{"compound": "a-In-Zn-O (cation ratio In:Zn = 1:5)", "system": "O atom (bonded to 4 Zn; 3.00 Å from the defect) at an O vacancy (charge +2; the missing O was bonded to 4 Zn; nearest metals Zn at 2.0 Å, Zn at 2.4 Å, Zn at 2.4 Å, Zn at 2.5 Å and Zn at 3.2 Å)", "method": "HSE06 on r²SCAN geometries", "remark": "such values missed their lab check; a learned potential made the glass; includes a lasting rearrangement of the glass; the sign means little, as η is near 1", "C_Q (e²qQ/h) of ¹⁷O [MHz]": 2.32}
{"compound": "carbon", "space_group": "Fd-3m, #227", "system": "sessile Lomer edge dislocation, Burgers vector 1/2⟨110⟩, line along ⟨110⟩, glide plane (001), core structure: 5/7 ring, dipole array with cores 12 Å apart", "method": "DFT-r2SCAN", "remark": "the same calculation in HSE06 missed its lab check; the crystal between the cell's cores is strongly sheared", "E_HOMO − E_VBM(bulk), with bulk E_g = 4.38 eV [eV]": 0.05, "lowest unoccupied level relative to the bulk VBM (bulk band gap 4.38 eV) [eV]": 3.50}
{"compound": "vanadium disilicide", "space_group": "P6_222, #180", "system": "freestanding 0.42 nm thick membrane with (0001) surface orientation, made, at 300 K, for charge transport in the [10-10] direction in a slab of 2 atomic planes", "method": "DFT-r2SCAN", "remark": "not checked against measurements; magnetic here, unlike the bulk, perhaps spuriously", "ballistic conductance normalised to width [G₀/nm]": 1.04, "ballistic conductance per unit cross-sectional area [×10¹⁵ S/m²]": 0.191, "ballistic conductance per unit area normalised by its bulk value": 0.475, "conductivity normalised by its bulk value at the same constant τ": 0.843, "ballistic conductance fraction max(G↑, G↓)/(G↑ + G↓) [%]": 50}
{"compound": "the gas-phase ion-pair formation e⁻ + Zn(SiCl3)Cl → Zn(SiCl3)⁺ + Cl⁻ + e⁻", "method": "PBE0-D3(BJ)//ωB97X-D3(BJ)", "remark": "not checked against measurements", "thermochemical reaction threshold ΔE(0 K) [eV]": 8.16}
{"compound": "amorphous In-Ga-Zn oxide (In:Ga:Zn = 1:3:6)", "system": "Ga atom (bonded to 4 O; to 5 O without the defect; 3.23 Å from the defect) at interstitial H (charge +1; as a hydroxyl; nearest metals Zn at 2.4 Å, Zn at 2.5 Å, Zn at 2.6 Å, Zn at 2.8 Å and Zn at 2.9 Å)", "method": "LAK on r²SCAN geometries", "remark": "such values missed their lab check; a learned potential made the glass; includes a lasting rearrangement of the glass", "⁷¹Ga C_Q [MHz]": 23.5}
{"compound": "amorphous In-Ga-Zn-O (In:Ga:Zn = 2:1:2)", "system": "O atom (bonded to 2 Ga and 1 Zn; 3.91 Å from the defect) at interstitial H (charge -1; as H on metal; nearest metals Ga at 1.6 Å, Ga at 2.1 Å, Zn at 2.9 Å, Ga at 3.2 Å and Ga at 3.2 Å)", "method": "DFT-r2SCAN", "remark": "such values missed their lab check; a learned potential made the glass; usually not the lowest form at this charge; the sign means little, as η is near 1", "C_Q (e²qQ/h) of ¹⁷O [MHz]": 2.41, "EFG tensor asymmetry": 0.99}
{"compound": "atomic Cl adsorbed on Si(111), with one Cl on each top Si atom", "system": "surface concentration 0.87E14 cm-2", "method": "r²SCAN+rVV10", "remark": "not checked against measurements; a bond of the surface opens", "electronic adsorption energy ΔE_ads, exothermic negative [eV]": -0.43, "adsorption energy relative to ½ Cl2 [eV]": 0.88}
{"compound": "bare α-Al2O3 (0001) substrate", "system": "surface Al atom (bonded to 6 O; 0.7 Å below the adsorbate-free surface's top heavy atom) beside the adsorbed product of the step SiMe2(NMe2)2 → SiMe2(NMe2)* + NMe2*, areal coverage of 0.73 per square nanometer", "method": "r²SCAN+rVV10", "remark": "the product may have lower forms", "shortest Al–O bond [Å]": 1.73, "distance from Al to its farthest bonded O neighbor [Å]": 2.18}